When the band of the Si-O stretch of OH bonded to Si (mixed with the bend of OH bonded to Si; motion of the slab's own bonds; the higher in wavenumber of 2 such; one mode per cell) at the reacting site before the step O-H* + SiMe3(NMe2) → O-SiMe2(NMe2)* + CH4 on a-SiO$_{2}$ with 4.1 surface OH sites per nm² (1.5 nm² cell) is calculated with r²SCAN+rVV10 (remark: such values missed their lab check in r2SCAN+rVV10; one small patch, and a learned potential made the glass), the ω$_{harm}$ is 1063 cm⁻¹.